We ran LDA on Ba2Zr2Co3O8 (I4/mmm) (remark: doubtful: it includes the strain energy of another functional's geometry) and found that its E_f is -2.27 eV atom⁻¹.

We ran r2SCAN+rVV10 on Ga₂InN₂Sb (P3m1) and found that its E_f is -0.10 eV atom⁻¹.

We ran GGA-PBE on Sn3C (P3m1) and found that its E_f is 0.54 eV atom⁻¹.

We ran GGA-PBE on LaYSc₂O₆ (P4/mmm) and found that its E_f is -3.21 eV atom⁻¹.

When Be₂InN₂Cl (P6̄m2) is calculated with MS2, the E_f is -0.39 eV atom⁻¹.

We ran SCAN on ZrSiC₂ (P6₃mc) (remark: doubtful: it includes the strain energy of another functional's geometry) and found that its E_f is -0.08 eV atom⁻¹.

When BiInN₂ (P4/mmm) is calculated with PET-MAD-S 1.6 (machine-learned potential), the E_f is 0.50 eV atom⁻¹.

We ran SCAN on InAlGa₂O₆ (Cm) (remark: doubtful: it includes the strain energy of another functional's geometry) and found that its E_f is -2.26 eV atom⁻¹.

When BaCaHf2O6 (Imm2) is calculated with RPBE (remark: doubtful: it includes the strain energy of another functional's geometry), the E_f is -3.24 eV atom⁻¹.

We ran GGA-PBEsol on Ge₂BiGa₃S₈ (C222) (remark: doubtful: it includes the strain energy of another functional's geometry) and found that its E_f is -0.36 eV atom⁻¹.

When Ba₂CuTe₃ (P6̄) is calculated with MS2 (remark: doubtful: it includes the strain energy of another functional's geometry), the E_f is -0.82 eV atom⁻¹.

We ran r2SCAN+rVV10 on ZrSnSe₂Te₂ (P2/m) (remark: doubtful: it includes the strain energy of another functional's geometry) and found that its E_f is -0.75 eV atom⁻¹.

When KFeBr₄ (P4/mmm) is calculated with r²SCAN, the E_f is -1.11 eV atom⁻¹.

When Ti₄Fe₂B (Fd3̄m) is calculated with GGA-PBE, the E_f is -0.23 eV atom⁻¹.

We ran GGA-PBEsol on an ultrathin sheet of Bi₃SbTe₆ and found that its E_f is -0.16 eV atom⁻¹.

When La₂GaAlO₆ (P4/mbm) is calculated with MACE-MPA-0 (machine-learned potential), the E_f is -3.14 eV atom⁻¹.